First-principles data

r2SCAN+rVV10 gives Cs3Tl2Cl9 (R-3c) an E(VB) − E(VB−1) of 0.00 eV. DFT (r2SCAN) gives Cs3Pb2(CO3)3I (C2/m) an E(VB) − E(VB−1) of 0.08 eV. r2SCAN+rVV10 predicts that Na2LiCaCl5 (Cmc21) has an E(VB) − E(VB−1) of 0.00 eV. DFT (r2SCAN) gives Ba2YNbO6 (C2/m) an E(VB) − E(VB−1) of 0.01 eV. DFT (r2SCAN) predicts that La2ThS5 (Pnma) has an E(VB) − E(VB−1) of 0.04 eV. DFT (r2SCAN) predicts that alpha-ZnAl2S4 has an E(VB) − E(VB−1) of 0.00 eV. DFT (r2SCAN) gives Ba3WO6 (P21/c) an E(VB) − E(VB−1) of 0.00 eV. DFT (r2SCAN) gives Cs3VO(CO3)(O2)2 (Cm) an E(VB) − E(VB−1) of 0.26 eV. r2SCAN+rVV10 gives C13H19NO (Cc) an E(VB) − E(VB−1) of 0.00 eV. DFT (r2SCAN) predicts that CsBe2InF8 (C2/m) has an E(VB) − E(VB−1) of 0.00 eV. DFT (r2SCAN) gives BaSn2F6 (C2/c) an E(VB) − E(VB−1) of 0.03 eV. DFT (r2SCAN) predicts that KBa2P5O15 (Pc) has an E(VB) − E(VB−1) of 0.00 eV. DFT (r2SCAN) predicts that Na5InO4 (Pbca) has an E(VB) − E(VB−1) of 0.00 eV. r2SCAN+rVV10 gives BaLaCuSe3 (Pnma) an E(VB) − E(VB−1) of 0.04 eV. DFT (r2SCAN) predicts that Tl3Sc3HfS8 (R-3m) has an E(VB) − E(VB−1) of 0.62 eV. r2SCAN+rVV10 predicts that C9H6Br3N (P-1) has an E(VB) − E(VB−1) of 0.09 eV.